Within PBEsol, Mo substituting for Si at the asymmetric 60° grain boundary (-9 3 4)/(-5 -1 20) in C11b MoSi2 (most favorable arrangement found at an antisite density of 1.66 nm⁻²) (remark: not checked against measurements; a lower structure may exist) is found to have a mean segregation energy per antisite atom (segregated state minus substitutional state in bulk MoSi$_{2}$) of -3.64 eV.
Sb replacing Si at the coincidence heterointerface of the tetragonal polymorph of MoSi$_{2}$, (110) face, and the Ti-terminated (111) face of TiN (areal solute density 1/0.71 nm⁻², commensurate 4:9 surface cells, θ = 0.1°, ε(TiN) = 0.9%, 0.6%) was studied in RPBE (remark: not checked against measurements; an idealized interface, with no sites tried inside the TiN), where its solute segregation energy to the energetically preferred site from a substitutional site in bulk MoSi$_{2}$ (negative if bound) equals -0.54 eV.